Calculated properties

rhombohedral YOF (R-3m), interstitial Ru; r2SCAN; Ru–O nearest-neighbour bond length for charge -2: 2.16 angstrom
reduced-density amorphous InGaZnO₄ (ρ = 4.75 g cm⁻³), O atom (bonded to 2 In and 2 Ga; 3.70 Å from the defect) at interstitial H (charge -1; as H on metal; nearest metals Ga at 1.5 Å, In at 3.0 Å, Ga at 3.2 Å, Ga at 3.4 Å and Ga at 3.5 Å); LAK on r2SCAN geometries (remark: such values missed their lab check; a learned potential made the glass; usually not the lowest form at this charge; the sign means little, as η is near 1); ¹⁷O quadrupolar coupling constant C_Q: -2.15 MHz
clean Mo(110) surface versus an a-SiO₂ surface with 4.1 OH groups per nm², initial uptake of Mo(CO)6 after the inhibitor benzotriazole (100 Pa; a layer with a one-molecule gap in each cell wherever it stays), precursor at 10 Pa; transition-state theory on r2SCAN+rVV10 (no better than guessing on published processes) (remark: this method missed its lab check on sticking probabilities; first steps on ideal surfaces, not a film's selectivity; one patch of a glass that a learned potential made; the slab has a lower form; this approach missed its lab check on selectivity; uptake on Mo(110) may be too high; uptake on SiO2 may be too low); log10[uptake rate on Mo(110) / uptake rate on SiO₂] at 150 °C: 9.9; log10[uptake rate on Mo(110) / uptake rate on SiO₂] at 250 °C: 11.4; log10[uptake rate on Mo(110) / uptake rate on SiO₂] at 350 °C: 10.1
gas-phase dissociation SiCl2(OEt)⁺ → SiCl(OEt) + Cl⁺; ωB97M-V//ωB97X-D3(BJ) (remark: not checked against measurements); E_diss at 0 K: 8.52 eV
SiC (F4̄3m, No. 216), S_C at the (111) intrinsic stacking fault, charge 0; r2SCAN (VASP) (remark: the charge may not stay on the guest); ΔV_rel at a site remote from the fault plane: 9.1 Å^3
amorphous HfO₂ with a surface OH density of 6.7 nm⁻², surface O atom (bonded to H and Hf, and to Zr of the adsorbate; donating an H bond to O; level with the adsorbate-free surface's top heavy atom) beside intact adsorbed ZrCp(NMe2)3, coverage 0.84 per nm²; r2SCAN+rVV10 (remark: one small patch, and a learned potential made the glass; a bond of the surface opens); O-H bond distance: 1.00 angstrom; O-Hf bond distance: 2.07 angstrom; distance from surface O to the bonded Zr atom of the adsorbate: 2.14 angstrom; H···A contact length of the donated hydrogen bond (A = O): 1.56 angstrom
bare (0001) facet of β-phase Si₃N₄, band of the rock of CH3 bonded to C (mixed with the C-C stretch of CH3 bonded to C; the 3rd highest in wavenumber of 4 such; 5 modes per cell) at the reacting site after the step Hf(NEtMe)4 → Hf(NEtMe)3* + NEtMe*, 1.5 nm² cell; PBEsol (remark: not checked against measurements; the product may have lower forms); IR intensity per cell with the field normal to the surface: 9.0 km/mol
amorphous In-Ga-Zn oxide (In:Ga:Zn = 2:1:3), Ga atom (with a share of the trapped electrons; neighbours O at 1.86, 1.90 and 1.98 Å; nearest metal In at 2.62 Å; 3.84 Å from the defect) at interstitial H (charge -1; as a hydroxyl; nearest metals Zn at 2.4 Å, Zn at 2.5 Å, In at 2.6 Å, In at 2.6 Å and In at 2.7 Å); HSE06 ΔSCF on r2SCAN geometries (remark: not checked against measurements; a learned potential made the glass; metals trap two of the electrons, and in HSE06 such forms are almost never as stable as charge +1; includes a lasting rearrangement of the glass; without the cell's charged background, about 0.2 eV higher per unit of positive charge); Ga 2p core-level binding energy shift relative to the Ga average in the defect-free film: -0.25 eV
silicon-doped tetragonal-phase ZrO₂ (P42/nmc), doping level 6.25% of cation sites, clamped to the polar phase's (001) plane at 0% biaxial strain, in its own lowest orientation, one quasi-random Zr30Si2O64 cell; r2SCAN (remark: not checked against measurements; the tetragonal cell is distorted, and is tetragonal only on average); smallest of the three pseudocubic lattice parameters: 5.060 angstrom; middle pseudocubic lattice parameter: 5.068 angstrom; longest pseudocubic lattice parameter: 5.328 angstrom
a 5-layer stack of WSe2 in AbA CaC BcB CbC BaB stacking, sites lettered from the bottom, anions in capitals; optB86b-vdW (remark: not checked against measurements); V_2 − V_1 (mean electrostatic potential at each layer's atoms, layers numbered from the bottom): 58.5 mV; V_3 − V_2 (mean electrostatic potential at each layer's atoms, layers numbered from the bottom): 50.1 mV; V_4 − V_3 (mean electrostatic potential at each layer's atoms, layers numbered from the bottom): -0.1 mV; V_5 − V_4 (mean electrostatic potential at each layer's atoms, layers numbered from the bottom): -57.7 mV
(303̄2)[12̄10] STGB in hcp Zr; r2SCAN (remark: r2SCAN puts another bulk phase lower; a lower structure may exist; may depend on the cell's size); largest interstitial void radius, measured to the nearest nucleus: 2.29 angstrom
rutile TiO₂:Be (1 Be_Ti + 1 Be_i per 8 f.u.), lowest arrangement found, stress-free, space group P1, the ideal rutile cell's axes a ≤ b; PBEsol (remark: the same calculation in r2SCAN+rVV10 missed its lab check; the rutile cell is partly reconstructed; the cell is polar, so this may be a frozen ferroelectric's response; undoped rutile TiO2 comes out much too soft); wavenumber of the soft transverse optical phonon polarised along a: 39 cm-1; soft-mode frequency along the b axis: 39 cm-1; ω_soft (E ∥ c): 220 cm-1; soft-mode share of the a-axis lattice permittivity: 0.69; soft-mode dielectric strength normalised to the sum over all polar phonons (E ∥ b): 0.52; relative contribution of the soft mode to the lattice dielectric constant along c: 0.31
TiO₂ (rutile), (110) film at +1% biaxial strain, space group Imma; DD-PBE0 on r2SCAN+rVV10 geometries (remark: not checked against measurements; its symmetry isn't settled); calculated electronic band gap: 3.0 eV
gas-phase dissociation ZrCl3(NEt2)⁻ → ZrCl2(NEt2) + Cl⁻; ωB97M-V//ωB97X-D3(BJ) (remark: not checked against measurements); E_diss at 0 K: 2.56 eV
unsupported 5-cation-layer Hf₀.₅Zr₀.₅O₂ (1̄11) slab cleaved from the monoclinic P21/c phase, Hf and Zr in alternate planes, with 4 × (O replaced by NH) on each face per 44 Å² cell; r2SCAN+rVV10 (remark: not checked against measurements; sensitive to the arrangement of H); mean cation–O bond length for 4-coordinate O on the lower-vacuum-level side: 2.18 angstrom; average Bader charge of O bonded to 4 cations at the surface with the lower vacuum level: -1.36 e
zinc-blende GaAs (F4̄3m, No. 216), C_As center, charge -1, no free-carrier scattering, 1e20 defects/cm³; r2SCAN + T-matrix and Boltzmann transport (remark: this method missed its lab check on dopants that give free carriers); average phonon-defect scattering rate at 0.5 THz due to the mass difference only: 0.0086 ns⁻¹; average phonon-defect scattering rate at 1 THz due to the mass difference only: 0.14 ns⁻¹; average phonon-defect scattering rate at 1.5 THz due to the mass difference only: 0.84 ns⁻¹; average phonon-defect scattering rate at 2 THz due to the mass difference only: 4.3 ns⁻¹; average phonon-defect scattering rate at 3 THz due to the mass difference only: 21 ns⁻¹; average phonon-defect scattering rate at 4 THz due to the mass difference only: 7.5 ns⁻¹
clean Ru(0001) surface, C atom (in C2H6N; bonded to 3 H and N; one of 2 alike) of reacted Ta(NMe2)5 (split into C8H24N4Ta (on Ru) and C2H6N (on Ru)), coverage 0.99 per nm²; r2SCAN ΔSCF on r2SCAN+rVV10 geometries (remark: its lab check passed, but had no case like this; other products may be lower); C 1s binding energy (referenced to the Fermi level, calibrated to one measured line): 285.36 eV
surface reaction CNH₂_ads → CNH_ads + H_ads on single-crystal Mo(110); harmonic transition-state theory on r2SCAN+rVV10//rev-vdW-DF2 (remark: the same calculation in rev-vdW-DF2 missed its lab check on barriers); log10 of the forward rate coefficient in s⁻¹ at 200 °C: 3.3; log10 of the forward rate coefficient in s⁻¹ at 300 °C: 5.0; log10 of the forward rate coefficient in s⁻¹ at 400 °C: 6.3; log10(k_rev/s⁻¹) at 300 °C, per site at unit coverages: -3.1
hydrogen interstitial close to the amorphous SiO₂/amorphous InGaZnO₄ interface, 1.9 Å into the amorphous InGaZnO4 from interface 2, bonded to 1 O at charge +1, bonded to 1 Zn at charge -1; r2SCAN (remark: one site in one model; one charge is only metastable; the glass itself may hold the carrier; the H stays a proton, with its electrons on the stack's own atoms; the same calculation in HSE06 missed its lab check); thermodynamic transition level ε(0/-1) relative to the valence band maximum of amorphous InGaZnO₄: 1.76 eV
wurtzite-phase Al₀.₆₇Sc₀.₃₃N(0001) layer between two aluminum (111) contacts held at the same potential, 8 cation planes thick, ordered alloy with zigzag chains of the rarer cation, fcc Al strained to fit the film, abrupt single-domain model, with 1/3 H added for each outermost cation at its top interface, at the bottom electrode; PBEsol with a finer k-mesh on r2SCAN+rVV10 geometries (remark: the same calculation in r2SCAN+rVV10 missed its lab check; an electrode reconstructed; includes any change in the interface's bonding); change in electron Schottky barrier height on polarization reversal (P away from minus toward the electrode): -0.26 eV
an adlayer of C2H5 on Al/Co-terminated CoAl(110), 0.91 nm² cell; r2SCAN+rVV10//rev-vdW-DF2 (remark: not checked against measurements; the slab's lower magnetic state isn't used); adsorbate formation energy averaged over the layer, 1.1 nm⁻², with chemical potentials set by CH₄(g) and H₂(g): 0.90 eV; adsorbate formation energy averaged over the layer, 2.2 nm⁻², with chemical potentials set by CH₄(g) and H₂(g): 0.90 eV; adsorbate formation energy averaged over the layer, 3.3 nm⁻², with chemical potentials set by CH₄(g) and H₂(g): 0.94 eV; adsorbate formation energy averaged over the layer, 4.4 nm⁻², with chemical potentials set by CH₄(g) and H₂(g): 0.95 eV; adsorbate formation energy averaged over the layer, 5.5 nm⁻², with chemical potentials set by CH₄(g) and H₂(g): 1.14 eV; adsorbate formation energy averaged over the layer, 6.6 nm⁻², with chemical potentials set by CH₄(g) and H₂(g): 1.26 eV
Ge dangling bond with two Ge back bonds and one O back bond near the Ge(001)/SiO₂ interface after H addition, 0.6 Å into the Ge from interface 1; HSE06 (remark: one site in one model; a lower structure may be missing; not checked against measurements); E_b (positive if bound) vs. H_i at a depth of 7.0 Å in Ge, at E_F = E_v(Ge): 1.97 eV; E_b (relative to H_i at 7.0 Å depth in Ge, E_F = E_V + E_g/2 of Ge, positive if bound): 2.14 eV; E_bind w.r.t. interstitial H lying 7.0 Å into the Ge (ε_F = E_CBM of Ge, positive if exothermic): 1.51 eV
V_O in amorphous In-Ga-Zn-O (In:Ga:Zn = 1:3:6 at. ratio), 154-atom sample no. 7; HISS (remark: a learned potential made the glass; not checked against measurements); E_CBM − ε(+2/0), each charge state in its own ground-state site: 0.49 eV
NiSi (Pmmn, No. 59), r2SCAN structure, axes a < b < c; PBEsol; ballistic conductance per unit area across the (001) plane: 0.621 ×10¹⁵ S/m²; ballistic conductance per unit area across the (100) plane: 0.531 ×10¹⁵ S/m²; ballistic conductance per unit area across the (010) plane: 0.506 ×10¹⁵ S/m²; ballistic conductance per unit area across the (110) plane: 0.522 ×10¹⁵ S/m²; ballistic conductance per unit area across the (101) plane: 0.595 ×10¹⁵ S/m²; ballistic conductance per unit area across the (011) plane: 0.573 ×10¹⁵ S/m²
the gas-phase dissociative electron attachment e⁻ + Si(NMe2)3(NEtMe) → Si(NMe2)2(NEtMe)⁻ + NMe2; B2GP-PLYP-D3(BJ)//ωB97X-D3(BJ) (remark: not checked against measurements); thermodynamic threshold (T = 0 K): 3.27 eV
OH-terminated amorphous Ta₂O₅ (4.7 OH nm⁻²), tricarbonyl(trimethylenemethane)ruthenium adsorbed on a full inhibitor layer of (dimethylamino)trimethylsilane (bound by SiMe3(NMe2) + H* → SiC3H9* + C2H7N; 3.9 per nm²), 1.27 nm² cell; r2SCAN+rVV10 (remark: one patch of a glass that a learned potential made; the slab has a lower form); interatomic distance of the closest molecule–inhibitor hydrogen–hydrogen pair: 2.28 angstrom; precursor Ru height relative to the top of the undisturbed layer (highest heavy atom): 1.7 angstrom; sum of the Bader net atomic charges over the adsorbed molecule: 0.00 e
gas-phase dissociative ionization e⁻ + Si(iPr)F2 → Si(iPr)F⁺ + F + 2 e⁻; ωB97M-V//ωB97X-D3(BJ) (remark: not checked against measurements); thermodynamic threshold (T = 0 K): 13.31 eV
baddeleyite (ZrO₂), Os_Zr center, net spin 2 μB at charge 0 and 1 μB at charge -1; DD-r2SCAN (remark: such values missed their lab check); vertical photoluminescence energy for electron capture at charge 0: 1.20 eV; vertical photoionisation energy for electron release from charge state -1: 2.96 eV
the gas-phase dissociation AlBr3(OMe2) → AlBr3 + Me2O; ωB97M-V//ωB97X-D3(BJ) (remark: not checked against measurements); bond dissociation energy at 0 K: 1.36 eV
4H-SiC (P63mc) at a substitutional Sn doping level of 7.6×10²⁰/cm³ (1.56% of C lattice sites), periodic array of neutral dopants, site beside 4 Si (hexagonal), at the undoped r2SCAN lattice, site symmetry 3m, no spin-orbit coupling; HSE06 on r2SCAN geometries (remark: not checked against measurements; another form is close in energy, and other methods may prefer it); calculated mean energy of the lowest Sn p level in the gap (above the valence band edge): 0.660 eV; calculated bottom of the lowest Sn p level in the gap (above the valence band edge): 0.62 eV; calculated top of the lowest Sn p level in the gap (above the valence band edge): 0.71 eV; filling of the lowest Sn p level in the gap: 100 %; share on Sn of the lowest Sn p level in the gap: 34 %
pristine RuAl (110) facet, surface Ru atom (bonded to 6 Al and 4 Ru, and to 2 I and Ti of the adsorbate; 0.4 Å above the adsorbate-free surface's top heavy atom) beside intact adsorbed TiI4, coverage 1.00 per nm²; r2SCAN+rVV10 (remark: partly dissociated, with a bond stretched by over 18%; at best metastable, as a reacted form is lower); distance from surface Ru to the bonded Ti atom of the adsorbate: 3.01 angstrom
gas-phase reaction Hf(CH3O)3Cp + Si(NH2)4 → Hf(CH3O)3(NH2) + Si(NH2)3(cyclo[CHCHCHCHCH]), second reactant: a molecular model of an amino group; surface modeled: silicon nitride; ωB97X-D3(BJ); internuclear separation of the reacting Hf–C bond in the first reactant: 2.51 angstrom; MBO(Hf–C) for the reacting bond in the first reactant: 1.56; Hirshfeld atomic charge on hafnium in reactant 1: 0.73 e; internuclear distance of the reacting Si–N bond in the second reactant: 1.72 angstrom; Mayer bond order of the reacting Si-N bond in the second reactant: 1.18; Hirshfeld charge on Si in the second reactant: 0.46 e